Simulation summary

When B in an interstitial position in PtAl2 (Fm-3m) (B on the Pt site with the host atom pushed off it, p(B2H6) = p(H2) = 1 bar, assuming no compound formation) is calculated with RPBE on rescaled r2SCAN geometries (remark: not checked against measurements; the lowest interstitial has a host atom off its site, which may take a high barrier to reach; in the undisturbed crystal it would dissolve less, bind to vacancies much more strongly and perhaps move faster), the log10 of the equilibrium concentration of dissolved B in atoms per host atom at 100 °C is -13.4 and the log10 of the equilibrium concentration of dissolved B in atoms per host atom at 400 °C is -4.8.

We ran PBEsol on rescaled r2SCAN geometries on interstitial B in W (Pm-3n) (under 1 bar each of B2H6 and H2, if no compound forms) (remark: the same calculation in r2SCAN missed its lab check on heats of solution) and found that its log10 of the equilibrium concentration of dissolved B in atoms per host atom at 100 °C is -17.1, its log10 of the equilibrium concentration of dissolved B in atoms per host atom at 400 °C is -7.0 and its log10 of the equilibrium concentration of dissolved B in atoms per host atom at 800 °C is -2.2.

We ran PBEsol on rescaled r2SCAN geometries on vacancy-trapped boron in Zr (P6_3/mmc) (equilibrium vacancies, 1 bar B2H6 + 1 bar H2, compound formation excluded) (remark: not checked against measurements; a site further from the vacancy may bind it more; beyond the dilute limit, so only a formal value) and found that its log10 of the equilibrium concentration of dissolved B in atoms per host atom at 800 °C is -1.6.

We ran RPBE on rescaled r2SCAN geometries on B in an interstitial position in Au (Fm-3m) (in equilibrium with B2H6 and H2 at 1 bar each, compound phases excluded) (remark: the same calculation in r2SCAN missed its lab check on heats of solution) and found that its log10 of the equilibrium concentration of dissolved B in atoms per host atom at 100 °C is -17.7, its log10 of the equilibrium concentration of dissolved B in atoms per host atom at 400 °C is -7.4 and its log10 of the equilibrium concentration of dissolved B in atoms per host atom at 800 °C is -2.5.

When vacancy-trapped boron in Ta (Im-3m) (equilibrium vacancies, 1 bar B2H6 + 1 bar H2, compound formation excluded) is calculated with PBEsol on rescaled r2SCAN geometries (remark: not checked against measurements), the log10 of the equilibrium concentration of dissolved B in atoms per host atom at 100 °C is -16.7 and the log10 of the equilibrium concentration of dissolved B in atoms per host atom at 400 °C is -6.1.

When interstitial B in ScAl (Pm-3m) (under 1 bar each of B2H6 and H2, if no compound forms) is calculated with RPBE on rescaled r2SCAN geometries (remark: not checked against measurements; beyond the dilute limit, so only a formal value), the log10 of the equilibrium concentration of dissolved B in atoms per host atom at 400 °C is -0.9 and the log10 of the equilibrium concentration of dissolved B in atoms per host atom at 800 °C is 1.5.